First-principles data

[HSE06 (partly with r²SCAN force constants) + T-matrix and Boltzmann transport] 3C-SiC (space group F-43m), interstitial Mn, charge +1, no free-carrier scattering, 1e20 defects/cm³ (remark: the same calculation in r2SCAN missed its lab check on dopants that give free carriers; the defect's scattering is probably a little low): mean defect-induced phonon scattering rate at 2 THz = 0.31 ns⁻¹, mean defect-induced phonon scattering rate at 3 THz = 1.8 ns⁻¹, mean defect-induced phonon scattering rate at 4 THz = 6.3 ns⁻¹, mean defect-induced phonon scattering rate at 6 THz = 34 ns⁻¹, mean defect-induced phonon scattering rate at 8 THz = 94 ns⁻¹, mean defect-induced phonon scattering rate at 12 THz = 110 ns⁻¹
[r²SCAN + T-matrix and Boltzmann transport] β-gallia, cerium-on-gallium substitution (Ce_{Ga}), octahedrally coordinated Ga site, q = +1, defect density 1e20 cm⁻³, without phonon-carrier scattering (remark: this method missed its lab check on dopants that give free carriers; the defect's scattering is probably a little low): mean defect-induced phonon scattering rate at 1.5 THz = 38 ns⁻¹, mean defect-induced phonon scattering rate at 2 THz = 82 ns⁻¹, mean defect-induced phonon scattering rate at 3 THz = 110 ns⁻¹, mean defect-induced phonon scattering rate at 4 THz = 85 ns⁻¹, mean defect-induced phonon scattering rate at 6 THz = 83 ns⁻¹
[HSE06 (partly with r²SCAN force constants) + T-matrix and Boltzmann transport] ZnInGaO4 (indium gallium zinc oxide) (space group R3m), phosphorus-on-oxygen substitution (P_{O}), ordered model, off-center P at the O site with 3 Ga and 1 Zn neighbors, q = +1, defect density 1e20 cm⁻³, without phonon-carrier scattering (remark: the same calculation in r2SCAN missed its lab check on dopants that give free carriers; the defect's scattering is probably a little low; the real, disordered material conducts heat much less well): mean defect-induced phonon scattering rate at 0.5 THz = 0.063 ns⁻¹, mean defect-induced phonon scattering rate at 1 THz = 1.2 ns⁻¹, mean defect-induced phonon scattering rate at 1.5 THz = 8.8 ns⁻¹
[PBEsol (partly with r²SCAN force constants) + T-matrix and Boltzmann transport] zinc-blende boron phosphide (space group F-43m), lanthanum-on-boron substitution (La_{B}), charge state +1, 1 unpaired electron, off-center La, free-carrier scattering neglected, defect concentration 1×10²⁰ cm⁻³ (remark: the same calculation in r2SCAN missed its lab check on dopants that give free carriers; leaves out scattering by the defect's spin or reorientation; rough, as its electronic state depends on the k-points; sensitive to a small gap between the defect's levels): mean defect-induced phonon scattering rate at 1.5 THz = 12 ns⁻¹, mean defect-induced phonon scattering rate at 2 THz = 47 ns⁻¹, mean defect-induced phonon scattering rate at 3 THz = 260 ns⁻¹, mean defect-induced phonon scattering rate at 4 THz = 56 ns⁻¹, mean defect-induced phonon scattering rate at 6 THz = 140 ns⁻¹, mean defect-induced phonon scattering rate at 8 THz = 160 ns⁻¹